V_O–N complex near the a-Al2O3/a-InGaZn4O7 interface, 2.2 Å from interface 1 on the amorphous InGaZn4O7 side by TASK (remark: one site in one model; the glass itself may hold the carrier; includes a wider rearrangement of the stack; the same calculation in HSE06 missed its lab check) => (+3/+2) charge transition level above the VBM of amorphous InGaZn4O7 0.86 eV, (+3/0) charge transition level above the VBM of amorphous InGaZn4O7 0.40 eV, (+2/0) charge transition level above the VBM of amorphous InGaZn4O7 0.17 eV
missing O atom with 2 H atoms added, near the boundary of amorphous HfO2 on amorphous InGaZn4O7, 1.8 Å from interface 1 on the amorphous HfO2 side by HISS (remark: one site in one model; one charge is only metastable; the same calculation in HSE06 missed its lab check) => (+2/0) charge transition level above the VBM of amorphous InGaZn4O7 3.98 eV